Computed values

At the LAK on r2SCAN geometries level, an O atom (bonded to 1 In, 1 Ga and 1 Zn; 2.77 Å from the defect) at an O vacancy holding one H (charge +1; as H on metal; the missing O was bonded to 1 In, 1 Ga and 1 Zn; nearest metals In at 1.7 Å, Zn at 2.1 Å, Ga at 2.4 Å, In at 3.2 Å and In at 3.4 Å) in amorphous In-Ga-Zn-O (In:Ga:Zn = 2:3:1) (remark: such values missed their lab check; a learned potential made the glass; includes a lasting rearrangement of the glass) shows an electric quadrupole coupling constant C_Q of the O-17 nucleus of 3.58 MHz. At the ωB97X-D3(BJ) level, gaseous RhCp(CO)(thf) (name: carbonyl(cyclopentadienyl)(tetrahydrofuran)rhodium) shows a zero-point energy correction of 5.791 eV. At the r2SCAN with half a core hole level, an O atom (neighbours In at 2.04 Å (which has 4 O), In at 2.12 Å (5 O), In at 2.21 Å (6 O), In at 2.35 Å (6 O)) in amorphous In-Ga-Zn-O (In:Ga:Zn = 2:1:1) (defect-free, melt-quenched sample 6, broadened by 1 eV, energy scale aligned to the experimental peak of ZnO) (remark: such values missed their lab check; a learned potential made the glass) shows a leading-edge position of the O K-edge XAS at σ<sub>abs</sub> = 0.25 Mb of 531.33 eV, an intensity-weighted mean energy of the O K-edge absorption (528–548 eV) of 538.47 eV, an oxygen K-edge absorption peak energy (1st of 2 peaks) of 533.8 eV and an O K-edge NEXAFS peak energy (2nd peak out of 2) of 538.3 eV. According to DFT-r2SCAN, polar orthorhombic (Pca21) HfO2 with Se on 3.12% of the anion sites (stress-free, Hf32O62Se2 cell, uniform polarization reversal with the polar and spacer layers swapping roles) (remark: the same calculation in r2SCAN+rVV10 missed its lab check; real films switch at far lower fields) has a forward intrinsic coercive field (maximum-slope estimate from the switching path) of 16.4 MV/cm and an ideal coercive field from the steepest point of the switching energy profile, backward of 16.9 MV/cm. According to DFT-r2SCAN, Si in P63/mmc (hexagonal-diamond structure, in shear on (10-10) along [-12-10], other stresses relaxed) has a strain normal to the shear plane at 1.4% shear strain of 0.0 %, a strain normal to the shear plane at 3.5% shear strain of 0.1 %, a strain normal to the shear plane at 7% shear strain of 0.3 %, a strain normal to the shear plane at 10.5% shear strain of 0.7 %, a strain normal to the shear plane at 14% shear strain of 1.0 % and a strain normal to the shear plane at 17.5% shear strain of 1.4 %. According to PBEsol on r2SCAN+rVV10 geometries, perovskite-phase BaZrO<sub>3</sub> with 1 magnesium and 2 tantalum co-substituted for zirconium in every 8 formula units (lowest-energy configuration found, zero stress, space group P4/mmm, pseudocubic axes with a ≤ b ≤ c) (remark: this method missed its lab check; its symmetry isn't settled) has an ε<sub>∞</sub> along a of 4.88, an ε<sub>∞</sub> along b of 4.89 and a cc component of the high-frequency dielectric tensor ε<sub>∞</sub> of 4.89. According to rev-vdW-DF2, the reaction Rh(CH2CHCH2)(CO)2* → Rh(CH2CHCH2)(CO)* + CO* on Si-terminated MnP-type RhSi(011) (axes b < a < c) precovered with 20.2 Rh per nm² (1.58 nm² surface supercell) (remark: this method missed its lab check on clean surfaces' barriers; an adsorbed state may be short-lived; it may split as it lands; the surface itself rearranges) has an activation energy from the adsorbed reactant of 0.18 eV. At the harmonic transition-state theory on optB88-vdW//rev-vdW-DF2 level, SiH<sub>2</sub>I<sub>2</sub>* dissociation into SiH<sub>2</sub>I* and I* on the Si-terminated (112) surface of tetragonal MoSi<sub>2</sub> with 8.1 preadsorbed Cl atoms per nm² (1.24 nm² surface supercell) (remark: the same calculation in rev-vdW-DF2 missed its lab check on clean surfaces' barriers; the layer has a lower arrangement that the search missed; the surface itself rearranges; the layer rearranges into a higher form than its reference, and a lower one may exist; may include a further rebuilding of the surface; the barrier may be too low, as DFT didn't follow the whole path) shows a log10 of the reactive sticking coefficient at 300 °C, neglecting site blocking by the layer of -19.1. At the r2SCAN-D4//ωB97X-D3(BJ) level, the gas-phase abstraction Cu(hfac)(vtms) + CH3 → Cu(Si(CH2)(CH3)2(CHCH2))(hfac) + CH4 (hfac: hexafluoroacetylacetonate, vtms: vinyltrimethylsilane, SiC5H12) (remark: the same calculation in ωB97M-V missed its lab check on activation energies) shows an enthalpic barrier at 298 K from infinitely separated reactants along the doublet reaction path of 28.9 kJ/mol. According to transition-state theory on rev-vdW-DF2//r2SCAN+rVV10, the reaction O-H* + ZnMe2 → O-ZnMe* + CH4 (first ligand exchange) on α-cristobalite SiO<sub>2</sub>(101) with a single-silanol density of 4.9 nm⁻² (1.63 nm² surface cell) (remark: r2SCAN+rVV10 missed its lab check on barriers) has a log10 of the gas-surface reaction rate per available site (s⁻¹) at a reactant partial pressure of 1 Torr and 100 °C of -1.3, a log10 of the gas-surface reaction rate per available site (s⁻¹) at a reactant partial pressure of 1 Torr and 200 °C of -0.8, a log10 of the gas-surface reaction rate per available site (s⁻¹) at a reactant partial pressure of 1 Torr and 300 °C of -0.5, a log10 of the gas-surface reaction rate per available site (s⁻¹) at a reactant partial pressure of 1 Torr and 400 °C of -0.2, a common logarithm of the rate coefficient in s⁻¹ for reaction from the adsorbed state at T = 100 °C of 5.5 and a common logarithm of the rate coefficient in s⁻¹ for reaction from the adsorbed state at T = 200 °C of 7.0. At the r2SCAN molecular dynamics level, a lattice N atom given an initial recoil energy in BN in F-43m ([0.32 -0.48 1] knock-on in a 184-atom cell at 0 K, 4-fold coordinated by B, launched 26° from the vector to a bonded neighbour, initial line of flight passing 0.6 Å from the N atom 4.4 Å ahead) shows a maximum excursion d<sub>max</sub> of the primary knock-on atom (PKA) following a recoil of 11.9 eV of 0.73 Å, a maximum excursion d<sub>max</sub> of the primary knock-on atom (PKA) following a recoil of 17.2 eV of 0.91 Å, a maximum excursion d<sub>max</sub> of the primary knock-on atom (PKA) following a recoil of 24.8 eV of 1.20 Å, a maximum excursion d<sub>max</sub> of the primary knock-on atom (PKA) following a recoil of 29.7 eV of 1.45 Å, a maximum excursion d<sub>max</sub> of the primary knock-on atom (PKA) following a recoil of 35.7 eV of 2.16 Å and a maximum excursion d<sub>max</sub> of the primary knock-on atom (PKA) following a recoil of 42.8 eV of 2.36 Å. According to ωB97M-V//ωB97X-D3(BJ), the gas-phase dissociative ionization e⁻ + Zr(OMe)4(PH3) → Zr(OMe)3(PH3)⁺ + OCH3 + 2 e⁻ (remark: not checked against measurements) has a 0 K thermochemical limit for the reaction of 9.35 eV. At the DFT-r2SCAN level, a Zn atom (neighbours O at 1.91, 1.93 and 2.00 Å; H at 1.75 Å; nearest metal Zn at 2.82 Å; 1.75 Å from the defect) at an O vacancy holding one H (charge -1; as H on metal; the missing O was bonded to 1 In and 3 Zn; nearest metals Zn at 1.7 Å, Zn at 1.9 Å, Zn at 2.0 Å, In at 2.4 Å and Zn at 3.6 Å) in amorphous In-Ga-Zn-O (In:Ga:Zn = 1:1:4) (remark: not checked against measurements; a learned potential made the glass; it may ionize in a larger cell; metals trap two of the electrons, and in HSE06 such forms are almost never as stable as charge +1; includes a lasting rearrangement of the glass; without the cell's charged background, about 0.2 eV higher per unit of positive charge; with the core hole its sign may differ) shows a Zn 1s binding energy shift in the initial-state approximation, relative to the Zn mean in the pristine film of 0.56 eV and a defect-induced initial-state shift in the Zn 1s binding energy of the same atom of 0.92 eV. At the HISS level, the N<sub>O</sub>–V<sub>O</sub> center in m-HfO<sub>2</sub> (first O site 3-coordinate by Hf, mean 2.08 Å, second O site 3-coordinate by Hf, mean 2.08 Å, spin-only moments 0 μB (charge +3) and 1 μB (charge +2), charge +2 in a higher-lying local minimum) (remark: one charge is never the lowest (negative U); such values missed their lab check) shows a classical (Franck-Condon) emission energy for radiative electron capture at charge +3 of 0.95 eV and a vertical photoionisation energy for electron release from charge state +2 of 3.57 eV. According to r2SCAN on r2SCAN+rVV10 geometries, a free-standing Hf<sub>0.5</sub>Zr<sub>0.5</sub>O<sub>2</sub> slab (parent phase: polar orthorhombic Pca21, orientation: (100), cation layers: 6) (polarization along c, layer-ordered Hf/Zr, 1×2 surface cell, clean faces, 2 Sc on Hf sites and 1 O vacancy per 51 Å², dopants in the second cation layer on the side whose vacuum level was lower in the undoped film) (remark: not checked against measurements; the doped film is only metastable) has an E<sub>sol</sub>(Sc), bixbyite Sc<sub>2</sub>O<sub>3</sub> consumed, monoclinic HfO<sub>2</sub> released of 0.500 eV per Sc and a Δ(ΔE<sub>vac</sub>) on doping (higher minus lower vacuum-level face of the undoped film) of 0.21 eV. According to r2SCAN ΔSCF on r2SCAN+rVV10 geometries, a C atom (bonded to 2 H and 2 C; one of 2 alike) of intact adsorbed (1,3-cyclohexadiene)(methylcyclopentadienyl)iridium on Ir(111) (clean surface) (surface coverage 0.98 nm⁻²) (remark: not checked against measurements; partly dissociated, with a bond stretched by over 18%) has an initial-state part of the C 1s shift (relative to C bonded to 2 H and 2 C in gaseous Ir(MeCp)(chd), after adding the adsorbate-free surface's work function) of 2.15 eV.